Relaxed structures from a DFT study of Ca on Ga's site next to Ti on Ga's site in Ga2O3 (C2/m)

They can include metastable forms and reference structures, such as a clean host or a free molecule. Learned potentials proposed many of the starting structures, and made any amorphous part.

A periodic cell (CaGa66O102Ti, charge +1, net moment 1 μB), relaxed in HSEsol:
170
Lattice="-3.3306 -4.5281 -11.1936 -1.3762 -12.0749 5.5968 -10.7897 6.0374 -5.5968" pbc="T T T"
Ga -13.416 1.509 -15.142
O -12.944 -4.532 -13.378
O -12.963 -1.505 -13.382
O -12.939 1.524 -13.384
Ga -10.115 -3.027 -12.844
Ga -10.096 -0.002 -12.847
O -9.119 -4.534 -12.565
O -9.131 -1.522 -12.542
Ga -13.306 -6.04 -12.231
Ga -13.293 -3.015 -12.235
Ga -13.281 0.014 -12.235
O -11.442 -3.015 -11.55
O -11.42 -6.055 -11.546
O -5.35 -4.528 -11.548
O -11.423 0.003 -11.548
O -13.477 -7.546 -10.853
O -7.381 -6.038 -10.876
O -13.485 -4.531 -10.851
O -7.393 -3.038 -10.833
O -13.475 -1.504 -10.841
Ga -11.638 -10.589 -10.179
Ga -11.611 -7.555 -10.156
Ga -5.512 -6.017 -10.15
Ga -11.627 -4.513 -10.181
Ga -5.499 -3.016 -10.158
Ga -11.614 -1.496 -10.154
Ga -11.61 1.515 -10.144
O -9.738 -4.498 -9.88
O -3.622 -6.035 -9.825
O -9.725 -1.502 -9.815
O -9.716 1.506 -9.841
Ga -8.737 -9.136 -9.709
O -9.671 -7.573 -9.696
Ga -8.744 -5.998 -9.668
Ga -8.737 -3.003 -9.575
Ga -8.738 0.004 -9.529
O -11.992 -9.083 -9.052
O -11.977 -6.017 -9.051
O -11.966 -12.085 -9.005
O -5.894 -7.514 -8.974
O -5.847 -4.512 -9.009
O -11.964 -3.013 -9.011
O -5.871 -1.525 -8.99
O -11.959 0.006 -8.994
O -11.937 3.032 -9.001
O -7.974 -9.445 -8.034
O -8.225 -5.723 -7.927
O -8.276 -12.155 -7.764
O -8.326 -2.981 -7.777
O -8.279 0.014 -7.771
Ga -11.584 -9.084 -7.279
Ga -11.607 -6.033 -7.276
Ga -5.371 -4.508 -7.256
Ga -11.528 -3 -7.252
Ga -5.414 -13.578 -7.24
Ga -5.391 -10.559 -7.181
Ga -5.328 -7.53 -7.223
Ga -5.408 -1.5 -7.232
Ga -11.505 0.011 -7.231
Ga -11.477 3.03 -7.244
O -4.414 -12.072 -6.983
O -10.479 -10.544 -7.016
O -4.386 -9.065 -6.971
O -10.705 -7.549 -7.026
O -4.38 -6.003 -6.965
O -10.533 -4.533 -6.974
O -10.498 4.537 -6.961
O -4.406 -2.997 -6.949
O -10.531 -1.505 -6.937
O -10.516 1.512 -6.937
Ca -8.584 -7.606 -6.797
Ti -8.629 -4.504 -6.677
Ga -8.61 -13.639 -6.616
Ga -8.603 -10.697 -6.564
Ga -2.52 -3.012 -6.625
Ga -8.637 -1.454 -6.598
Ga -8.614 1.531 -6.634
O -6.729 -4.483 -5.986
O -6.75 -1.506 -5.954
O -6.727 -13.602 -5.935
O -6.714 -10.616 -5.919
O -12.838 -9.078 -5.929
O -6.569 -7.541 -5.867
O -12.85 -6.004 -5.924
O -6.744 1.507 -5.946
O -8.774 -12.134 -5.212
O -8.739 -9.227 -5.226
O -8.757 -5.869 -5.235
O -2.684 -4.529 -5.244
O -8.801 -2.973 -5.241
O -2.682 -1.503 -5.24
O -8.79 0.011 -5.228
O -8.782 3.013 -5.245
Ga -12.959 -7.542 -4.557
Ga -6.875 -6.054 -4.557
Ga -6.893 -3.003 -4.56
Ga -6.904 0.007 -4.554
Ga -6.915 3.013 -4.558
Ga -6.88 -12.094 -4.522
Ga -6.885 -9.069 -4.543
O -11.043 -7.537 -4.264
O -4.984 -15.094 -4.228
O -4.982 -12.09 -4.225
O -4.987 -9.074 -4.205
O -4.99 -6.032 -4.208
O -11.105 -4.501 -4.245
O -5 -3.015 -4.232
O -11.142 -1.469 -4.199
O -5.011 -0.005 -4.235
O -11.114 1.517 -4.2
Ga -10.083 -9.069 -3.971
Ga -4.015 -7.553 -3.953
Ga -10.098 -6.003 -3.959
Ga -4.008 -4.524 -3.961
Ga -4.013 -1.507 -3.964
Ga -3.992 -13.593 -3.938
Ga -4.001 -10.58 -3.933
Ga -10.136 -2.987 -3.944
Ga -10.107 0.017 -3.932
Ga -10.097 3.023 -3.947
O -7.219 -10.584 -3.387
O -7.284 -7.549 -3.409
O -7.216 -4.518 -3.432
O -7.246 -1.509 -3.414
O -7.258 1.505 -3.405
O -3.52 -13.577 -2.177
O -3.539 -10.571 -2.172
O -9.651 -9.054 -2.199
O -3.544 -7.551 -2.184
O -9.632 -6.018 -2.2
O -3.522 -4.528 -2.206
O -9.633 -3.008 -2.198
O -3.537 -1.513 -2.209
O -3.545 1.486 -2.191
Ga -6.794 -7.538 -1.652
Ga -6.784 -4.52 -1.671
Ga -6.78 -1.511 -1.661
Ga -6.782 -10.56 -1.628
O -5.804 -9.043 -1.356
O -5.796 -6.03 -1.375
O -11.877 -4.515 -1.372
O -5.797 -12.072 -1.347
O -5.794 -3.018 -1.326
Ga -9.984 -7.539 -1.065
Ga -3.897 -6.038 -1.07
Ga -3.879 -3.016 -1.084
Ga -3.885 -0.014 -1.058
Ga -3.915 -12.075 -1.018
Ga -3.919 -9.06 -1.038
Ga -9.983 -4.518 -1.046
O -2.044 -9.045 -0.351
O -8.128 -7.555 -0.368
O -8.095 -4.513 -0.364
O -2.034 -6.032 -0.312
O -2.018 -3.005 -0.348
O -10.158 -6.041 0.331
O -4.045 -4.516 0.289
O -4.083 -10.547 0.365
O -4.081 -7.527 0.372
Ga -2.229 -7.56 1.009
Ga -2.198 -4.468 1.027
Ga -2.215 -10.561 1.056
O -6.416 -6.087 1.313
O -6.4 -9.07 1.366
Ga -5.41 -10.571 1.653
Ga -5.41 -7.573 1.672
O -2.528 -12.076 2.194
O -2.557 -9.035 2.192
O -2.661 -5.951 2.257
Ga -2.066 -12.066 3.953

A periodic cell (CaGa66O102Ti), relaxed in HSEsol:
170
Lattice="-3.3306 -4.5281 -11.1936 -1.3762 -12.0749 5.5968 -10.7897 6.0374 -5.5968" pbc="T T T"
Ga -13.41 1.51 -15.14
O -12.951 -4.534 -13.387
O -12.965 -1.509 -13.382
O -12.946 1.521 -13.379
Ga -10.116 -3.03 -12.846
Ga -10.109 -0.012 -12.847
O -9.12 -4.535 -12.565
O -9.134 -1.526 -12.547
Ga -13.313 -6.041 -12.237
Ga -13.314 -3.022 -12.241
Ga -13.294 0.006 -12.232
O -11.428 -6.046 -11.558
O -11.448 -3.016 -11.558
O -5.346 -4.529 -11.548
O -11.438 -0.007 -11.549
O -13.471 -7.548 -10.851
O -7.38 -6.033 -10.864
O -13.488 -4.526 -10.854
O -7.391 -3.035 -10.835
O -13.484 -1.511 -10.844
Ga -11.617 -10.587 -10.176
Ga -11.6 -7.555 -10.158
Ga -11.63 -4.51 -10.189
Ga -5.497 -3.016 -10.164
Ga -11.616 -1.498 -10.163
Ga -5.507 -6.035 -10.146
Ga -11.611 1.515 -10.148
O -9.739 -4.496 -9.881
O -3.614 -6.032 -9.827
O -9.721 -1.497 -9.826
O -9.726 1.503 -9.822
O -9.689 -7.561 -9.75
Ga -8.754 -6.004 -9.661
Ga -8.716 -9.123 -9.583
Ga -8.737 -3.001 -9.58
Ga -8.721 0.008 -9.55
O -11.995 -9.084 -9.054
O -11.989 -6.008 -9.059
O -11.97 -12.088 -9.008
O -5.877 -7.53 -8.976
O -5.838 -4.516 -9.013
O -11.96 -3.011 -9.014
O -5.867 -1.519 -9.004
O -11.968 0.004 -9.008
O -11.942 3.031 -8.998
O -8.119 -9.33 -7.912
O -8.228 -5.727 -7.922
O -8.27 -12.143 -7.781
O -8.316 -2.982 -7.784
O -8.265 0.016 -7.785
Ga -11.58 -9.09 -7.28
Ga -11.621 -6.019 -7.285
Ga -5.365 -4.514 -7.259
Ga -11.521 -2.993 -7.254
Ga -11.499 0.012 -7.251
Ga -5.401 -13.584 -7.242
Ga -5.416 -10.573 -7.25
Ga -5.352 -7.545 -7.216
Ga -5.404 -1.499 -7.248
Ga -11.486 3.024 -7.237
O -4.412 -12.079 -6.969
O -10.523 -10.563 -6.98
O -4.404 -9.076 -6.973
O -10.737 -7.538 -7.032
O -4.387 -6.017 -6.968
O -10.529 -4.53 -6.977
O -4.405 -2.998 -6.957
O -10.513 -1.501 -6.97
O -10.506 1.512 -6.957
O -10.497 4.53 -6.961
Ca -8.624 -7.59 -6.732
Ti -8.621 -4.503 -6.677
Ga -8.608 -13.613 -6.624
Ga -8.602 -10.622 -6.636
Ga -2.522 -3.012 -6.621
Ga -8.626 -1.45 -6.609
Ga -8.61 1.526 -6.635
O -6.72 -4.481 -5.988
O -6.739 -1.503 -5.962
O -6.722 -13.607 -5.944
O -6.703 -10.614 -5.934
O -12.843 -9.077 -5.926
O -12.852 -5.998 -5.922
O -6.734 1.507 -5.948
O -6.572 -7.525 -5.847
O -8.776 -2.975 -5.251
O -8.77 -12.119 -5.239
O -8.74 -9.229 -5.175
O -8.754 -5.833 -5.207
O -2.69 -4.528 -5.241
O -2.682 -1.501 -5.235
O -8.779 0.014 -5.238
O -8.772 3.016 -5.244
Ga -6.882 -12.081 -4.556
Ga -6.889 -9.071 -4.55
Ga -12.959 -7.545 -4.557
Ga -6.88 -3.003 -4.564
Ga -6.897 0.009 -4.561
Ga -6.905 3.015 -4.559
Ga -6.868 -6.05 -4.543
O -11.043 -7.542 -4.262
O -11.078 -1.506 -4.252
O -4.979 -15.093 -4.226
O -4.982 -12.093 -4.219
O -4.991 -9.071 -4.2
O -4.982 -6.024 -4.206
O -11.096 -4.51 -4.242
O -4.99 -3.009 -4.238
O -5.005 -0.001 -4.23
O -11.087 1.522 -4.234
Ga -10.087 -9.077 -3.951
Ga -4.006 -1.502 -3.95
Ga -3.987 -13.59 -3.937
Ga -4.009 -10.577 -3.939
Ga -4.018 -7.551 -3.95
Ga -10.099 -6.011 -3.947
Ga -4.004 -4.518 -3.945
Ga -10.101 -3.01 -3.948
Ga -10.113 0.008 -3.944
Ga -10.091 3.022 -3.949
O -7.206 -10.59 -3.389
O -7.279 -7.546 -3.399
O -7.198 -4.51 -3.421
O -7.24 -1.506 -3.42
O -7.252 1.505 -3.41
O -3.521 -13.576 -2.173
O -3.54 -10.569 -2.174
O -9.644 -9.054 -2.185
O -3.544 -7.55 -2.187
O -9.632 -6.028 -2.192
O -3.531 -4.521 -2.19
O -9.623 -3.018 -2.196
O -3.537 -1.515 -2.194
O -3.548 1.493 -2.187
Ga -6.766 -4.522 -1.655
Ga -6.781 -1.511 -1.664
Ga -6.774 -10.562 -1.634
Ga -6.784 -7.54 -1.648
O -5.797 -9.047 -1.353
O -5.786 -6.035 -1.38
O -11.869 -4.525 -1.366
O -5.794 -12.075 -1.343
O -5.788 -3.01 -1.338
Ga -9.982 -7.543 -1.05
Ga -3.884 -0.009 -1.052
Ga -3.915 -12.07 -1.016
Ga -3.907 -9.051 -1.032
Ga -3.889 -6.038 -1.047
Ga -9.974 -4.523 -1.041
Ga -3.882 -3.023 -1.048
O -2.032 -9.049 -0.353
O -8.118 -7.555 -0.364
O -2.027 -6.035 -0.361
O -8.096 -4.519 -0.368
O -2.018 -3.01 -0.338
O -10.15 -6.045 0.337
O -4.055 -4.523 0.33
O -4.08 -10.548 0.367
O -4.066 -7.541 0.36
Ga -2.189 -7.546 1.033
Ga -2.206 -10.558 1.054
Ga -2.197 -4.521 1.055
O -6.404 -6.076 1.304
O -6.393 -9.062 1.364
Ga -5.405 -10.562 1.655
Ga -5.396 -7.558 1.655
O -2.522 -12.079 2.195
O -2.538 -9.05 2.192
O -2.486 -6.047 2.172
Ga -2.063 -12.072 3.954
